According to r2SCAN, SrCr2O4 [Fd-3m] has a theoretical density of 4.86 g/cm³ and an E_coh of 5.41 eV atom⁻¹. At the PBE level, orthorhombic Dy2SeS2 [Pnma] shows a theoretical density of 5.68 g/cm³ and a formation energy ΔE_cp relative to the most competing phases of 38 meV/atom. According to r²SCAN+U, hematophanite (Pb4Fe3O8Cl) has a theoretical density of 8.14 g/cm³ and a formation energy ΔE_cp relative to the most competing phases of 19 meV/atom. In experiments on Pb4Fe3O8Cl (P4/mmm), the density is 7.7 g/cm³ (hematophanite). According to r2SCAN, CePtSi [Imm2] has a theoretical density of 10.05 g/cm³, a formation energy ΔE_cp relative to the most competing phases of 35 meV/atom, an E_coh of 5.94 eV atom⁻¹ and a DOS at the Fermi level of 1.00 per eV per atom. At the PBE level, TlCr5Te6Se2 [C2/m] shows a theoretical density of 6.41 g/cm³, a formation energy ΔE_cp relative to the most competing phases of 15 meV/atom, an E_coh of 3.30 eV atom⁻¹ and a DOS at the Fermi level of 0.24 per eV per atom. According to PBE, cubic GdMg3 [Pm-3m] has a theoretical density of 3.70 g/cm³, a formation energy ΔE_cp relative to the most competing phases of 17 meV/atom, an E_coh of 2.12 eV atom⁻¹ and a DOS at the Fermi level of 1.11 per eV per atom. According to r2SCAN, hexagonal MnAu3 [P63/mmc] has a theoretical density of 15.73 g/cm³, a formation energy ΔE_cp relative to the most competing phases of 24 meV/atom, an E_coh of 3.59 eV atom⁻¹ and a DOS at the Fermi level of 0.36 per eV per atom. At the r2SCAN level, orthorhombic LiZnVO4 [Cmcm] shows a theoretical density of 3.96 g/cm³, a formation energy ΔE_cp relative to the most competing phases of 87 meV/atom and an E_coh of 4.96 eV atom⁻¹. Measurements on LiZnVO4 (spinel, Fd-3m) find a density of 4.34 g/cm³ (high-pressure spinel form, X-ray density). At the r2SCAN level, Be4BAs [I41/amd] shows a theoretical density of 3.29 g/cm³, a formation energy ΔE_cp relative to the most competing phases of 69 meV/atom, an E_coh of 4.07 eV atom⁻¹ and a DOS at the Fermi level of 0.03 per eV per atom. According to r2SCAN, BaBe2(BO3)(PO4) [Pc] (no spin) has a theoretical density of 3.93 g/cm³ and an E_coh of 6.19 eV atom⁻¹. According to r²SCAN+U, monoclinic CuVF8 [P2/c] has a theoretical density of 3.52 g/cm³ and a formation energy ΔE_cp relative to the most competing phases of 20 meV/atom. At the r²SCAN+D4 level, monoclinic Bi3Al2Te3I2Br7 [Cm] shows a theoretical density of 4.92 g/cm³ and a formation energy ΔE_cp relative to the most competing phases of 23 meV/atom. According to r2SCAN, tetragonal LaMnAsH [P4/nmm] has a theoretical density of 6.26 g/cm³, a formation energy ΔE_cp relative to the most competing phases of 8 meV/atom, an E_coh of 4.04 eV atom⁻¹ and a DOS at the Fermi level of 0.20 per eV per atom. According to r2SCAN, CaZnSi [P63/mmc] has a theoretical density of 3.51 g/cm³, a formation energy ΔE_cp relative to the most competing phases of -73 meV/atom, an E_coh of 3.27 eV atom⁻¹ and a DOS at the Fermi level of 0.14 per eV per atom. At the r2SCAN level, monoclinic Ni2TiS4 [C2/m] shows a theoretical density of 4.32 g/cm³, a formation energy ΔE_cp relative to the most competing phases of 33 meV/atom, an E_coh of 4.57 eV atom⁻¹ and a DOS at the Fermi level of 0.09 per eV per atom. At the r2SCAN level, BeCrN2 [P63mc] shows a theoretical density of 4.88 g/cm³, a formation energy ΔE_cp relative to the most competing phases of 167 meV/atom and an E_coh of 4.99 eV atom⁻¹. According to r2SCAN, rhombohedral LaPdO3 [R-3c] has a theoretical density of 7.58 g/cm³, a formation energy ΔE_cp relative to the most competing phases of 62 meV/atom, an E_coh of 5.44 eV atom⁻¹ and a DOS at the Fermi level of 0.30 per eV per atom. According to r2SCAN, tetragonal Fe2RhPt4Cu [P4mm] has a theoretical density of 15.69 g/cm³, a formation energy ΔE_cp relative to the most competing phases of 67 meV/atom, an E_coh of 5.41 eV atom⁻¹ and a DOS at the Fermi level of 0.57 per eV per atom. At the PBE level, rhombohedral Na3BS3 [R-3c] shows a theoretical density of 1.83 g/cm³, a formation energy ΔE_cp relative to the most competing phases of 70 meV/atom and an E_coh of 3.56 eV atom⁻¹. At the r2SCAN level, tetragonal Li2CoOSe [I4/mmm] shows a theoretical density of 4.57 g/cm³, a formation energy ΔE_cp relative to the most competing phases of 65 meV/atom and an E_coh of 3.96 eV atom⁻¹. At the r2SCAN level, tetragonal PdOsCl7 [P42/mmc] shows a theoretical density of 3.66 g/cm³, a formation energy ΔE_cp relative to the most competing phases of 56 meV/atom, an E_coh of 2.95 eV atom⁻¹ and a DOS at the Fermi level of 0.41 per eV per atom. At the PBE level, SrPtAl2Si [I4mm] shows a theoretical density of 6.08 g/cm³, a formation energy ΔE_cp relative to the most competing phases of -48 meV/atom, an E_coh of 4.48 eV atom⁻¹ and a DOS at the Fermi level of 0.39 per eV per atom. At the r2SCAN level, orthorhombic Ba3Pb5 [Cmcm] shows a theoretical density of 8.04 g/cm³, a formation energy ΔE_cp relative to the most competing phases of 5 meV/atom, an E_coh of 3.20 eV atom⁻¹ and a DOS at the Fermi level of 0.52 per eV per atom. Experimentally, it has a density of 8.39 g/cm³ (Pu3Pd5 type, X-ray diffraction). According to r2SCAN, hexagonal NaPt3B [P6/mmm] has a theoretical density of 13.91 g/cm³, a formation energy ΔE_cp relative to the most competing phases of -73 meV/atom, an E_coh of 5.37 eV atom⁻¹ and a DOS at the Fermi level of 0.27 per eV per atom.